First-principles data

crystal & system & method & remark & result \\
\hline
amorphous In-Ga-Zn oxide (In:Ga:Zn = 2:3:1) & Ga atom (bonded to 5 O; 3.60 Å from the defect) at an O vacancy (charge +2; the missing O was bonded to 2 In and 2 Ga; nearest metals Ga at 2.2 Å, In at 2.4 Å, In at 2.5 Å, Ga at 3.0 Å and Ga at 3.3 Å) & LAK on r²SCAN geometries & such values missed their lab check; a learned potential made the glass & quadrupole coupling C_Q of ⁷¹Ga 28.9 MHz \\
amorphous In-Ga oxide (In:Ga = 1:5) & Ga atom (neighbours O at 1.82, 1.86, 1.88 and 1.97 Å; nearest metal Ga at 2.75 Å; 2.55 Å from the defect) at an O vacancy (charge +2; the missing O was bonded to 1 In and 2 Ga; nearest metals Ga at 2.4 Å, Ga at 2.6 Å, In at 2.6 Å, In at 3.0 Å and Ga at 3.1 Å) & r2SCAN & such values missed their lab check; a learned potential made the glass; includes a lasting rearrangement of the glass; the sign means little, as η is near 1 & quadrupole coupling C_Q of ⁷¹Ga 26.4 MHz; field-gradient asymmetry η 0.92 \\
a-InGaO (In:Ga = 1:2) & Ga atom (bonded to 4 O; 3.25 Å from the defect) at an O vacancy holding one H (charge +1; as H on metal; the missing O was bonded to 3 Ga; nearest metals Ga at 1.9 Å, Ga at 2.3 Å, Ga at 2.7 Å, Ga at 2.9 Å and Ga at 2.9 Å) & HSE06 on r²SCAN geometries & such values missed their lab check; a learned potential made the glass & quadrupole coupling C_Q of ⁷¹Ga -17.9 MHz \\
a-GaZnO (Ga:Zn = 2:1) & Ga atom (bonded to 4 O; 3.50 Å from the defect) at an O vacancy (charge 0; the missing O was bonded to 3 Ga; nearest metals Ga at 1.4 Å, Ga at 1.9 Å, Ga at 2.7 Å, Zn at 3.2 Å and Ga at 3.5 Å) & r2SCAN & such values missed their lab check; a learned potential made the glass & quadrupole coupling C_Q of ⁷¹Ga 9.6 MHz; field-gradient asymmetry η 0.52 \\
amorphous InGaZnO$_{4}$ (a-InGaZnO$_{4}$) & Ga atom (bonded to 4 O; 2.59 Å from the defect) at an O vacancy holding one H (charge -1; as H on metal; the missing O was bonded to 1 In, 1 Ga and 1 Zn; nearest metals Zn at 1.7 Å, In at 1.9 Å, Ga at 2.3 Å, Ga at 2.6 Å and Ga at 3.1 Å) & LAK on r²SCAN geometries & such values missed their lab check; a learned potential made the glass; it may ionize in a larger cell; metals trap two of the electrons, and in HSE06 such forms are almost never as stable as charge +1 & quadrupole coupling C_Q of ⁷¹Ga -19.3 MHz \\
amorphous Ga$_{2}$O$_{3}$ (a-Ga$_{2}$O$_{3}$) & Ga atom (bonded to 4 O; to 5 O without the defect; 2.21 Å from the defect) at an O vacancy holding one H (charge +1; as H on metal; the missing O was bonded to 3 Ga; nearest metals Ga at 1.9 Å, Ga at 2.2 Å, Ga at 2.2 Å, Ga at 3.2 Å and Ga at 3.4 Å) & HSE06 on r²SCAN geometries & such values missed their lab check; a learned potential made the glass & quadrupole coupling C_Q of ⁷¹Ga -32.2 MHz \\
a-GaZnO (Ga:Zn = 1:2) & Ga atom (with a share of the trapped electrons; neighbours O at 1.90, 1.93, 2.16 and 2.19 Å; nearest metal Zn at 2.78 Å; 1.78 Å from the defect) at an O vacancy with one H 2.4 Å away (charge -1; as H on metal; the missing O was bonded to 1 Ga and 3 Zn; the metals nearest to the vacant site are Zn at 1.6 Å, Ga at 1.8 Å, Zn at 2.0 Å, Zn at 2.5 Å and Zn at 3.5 Å) & HSE06 on r²SCAN geometries & such values missed their lab check; a learned potential made the glass; metals trap two of the electrons, and in HSE06 such forms are almost never as stable as charge +1 & quadrupole coupling C_Q of ⁷¹Ga 17.2 MHz; field-gradient asymmetry η 0.73 \\
amorphous indium gallium zinc oxide with an atomic ratio of In:Ga:Zn = 1:4:1 & Ga atom (bonded to 4 O; 3.89 Å from the defect) at interstitial H (charge -1; as H on metal; nearest metals Ga at 1.5 Å, Ga at 2.6 Å, Ga at 2.6 Å, In at 2.9 Å and Zn at 3.2 Å) & r2SCAN & such values missed their lab check; a learned potential made the glass; usually not the lowest form at this charge; includes a lasting rearrangement of the glass & quadrupole coupling C_Q of ⁷¹Ga -15.6 MHz; field-gradient asymmetry η 0.12 \\
amorphous indium gallium zinc oxide with an atomic ratio of In:Ga:Zn = 1:3:6 & Ga atom (bonded to 4 O at 1.82 to 1.86 Å) (the higher in coupling of 2 such), defect-free, melt-quenched sample 7 & HSE06 on r²SCAN geometries & such values missed their lab check; a learned potential made the glass & quadrupole coupling C_Q of ⁷¹Ga 12.5 MHz \\
a-GaZnO (Ga:Zn = 5:1) & Ga atom (bonded to 4 O; 3.95 Å from the defect) at interstitial H (charge +1; as a hydroxyl; nearest metals Ga at 2.3 Å, Ga at 2.4 Å, Ga at 2.5 Å, Ga at 2.6 Å and Ga at 3.4 Å) & LAK on r²SCAN geometries & such values missed their lab check; a learned potential made the glass; includes a lasting rearrangement of the glass & quadrupole coupling C_Q of ⁷¹Ga -8.6 MHz \\
amorphous indium gallium zinc oxide with an atomic ratio of In:Ga:Zn = 1:1:2 & Ga atom (bonded to 4 O at 1.85 to 1.91 Å), defect-free, melt-quenched sample 7 & r2SCAN & such values missed their lab check; a learned potential made the glass & quadrupole coupling C_Q of ⁷¹Ga 11.2 MHz; field-gradient asymmetry η 0.88 \\
a-InGaO (In:Ga = 2:1) & Ga atom (bonded to 4 O; 2.15 Å from the defect) at an O vacancy with one H 2.6 Å away (charge -1; as H on metal; the missing O was bonded to 2 In and 1 Ga; the metals nearest to the vacant site are In at 1.4 Å, In at 1.9 Å, Ga at 2.2 Å, In at 3.4 Å and In at 3.4 Å) & LAK on r²SCAN geometries & such values missed their lab check; a learned potential made the glass; metals trap two of the electrons, and in HSE06 such forms are almost never as stable as charge +1 & quadrupole coupling C_Q of ⁷¹Ga -8.2 MHz \\
a-InGaO (In:Ga = 1:1) & Ga atom (bonded to 4 O at 1.83 to 1.87 Å), defect-free, melt-quenched sample 8 & HSE06 on r²SCAN geometries & such values missed their lab check; a learned potential made the glass & quadrupole coupling C_Q of ⁷¹Ga -18.2 MHz \\
amorphous In-Ga-Zn oxide (In:Ga:Zn = 2:1:2) & Ga atom (with a share of the trapped electrons; neighbours O at 1.92, 1.93 and 1.94 Å; nearest metal Zn at 2.45 Å; 1.74 Å from the defect) at an O vacancy (charge 0; the missing O was bonded to 1 In, 1 Ga and 1 Zn; nearest metals Ga at 1.7 Å, Zn at 1.8 Å, Zn at 2.6 Å, In at 2.9 Å and Ga at 3.7 Å) & r2SCAN & such values missed their lab check; a learned potential made the glass & quadrupole coupling C_Q of ⁷¹Ga -23.8 MHz; field-gradient asymmetry η 0.33 \\
amorphous Ga-Zn oxide (Ga:Zn = 1:1) & Ga atom (bonded to 6 O; to 5 O without the defect; 2.49 Å from the defect) at interstitial H (charge -1; as a hydroxyl; nearest metals Zn at 2.2 Å, Zn at 2.3 Å, Ga at 2.4 Å, Ga at 2.5 Å and Zn at 2.6 Å) & r2SCAN & such values missed their lab check; a learned potential made the glass; metals trap two of the electrons; includes a lasting rearrangement of the glass & quadrupole coupling C_Q of ⁷¹Ga -17.7 MHz; field-gradient asymmetry η 0.74 \\
amorphous indium gallium zinc oxide with an atomic ratio of In:Ga:Zn = 1:2:1 & Ga atom (bonded to 4 O at 1.81 to 1.88 Å) (the highest in coupling of 3 such), defect-free, melt-quenched sample 6 & HSE06 on r²SCAN geometries & such values missed their lab check; a learned potential made the glass & quadrupole coupling C_Q of ⁷¹Ga 21.6 MHz \\